According to r²SCAN with HSE06 band edges, the point defect Zr_In in CrVO4-type InPO4 (remark: further charges may be stable) has an unpaired electron count at charge +1 of 0.00 and an unpaired electron count at charge 0 of 1. According to r²SCAN with HSE06 band edges, the point defect Va_La in lanthanum copper selenide LaCuSe2 (P2_1/c, No. 14) (at the chemical potential limit most favorable to the defect) has a defect formation enthalpy with the Fermi energy at midgap of 1.03 eV.